rhombohedral perovskite cesium germanium trichloride by DFT (r2SCAN) => computed band gap 2.4 eV
LiMnPO4 (lithium manganese phosphate) (Pna2_1) by DFT (r2SCAN) => computed band gap 3.5 eV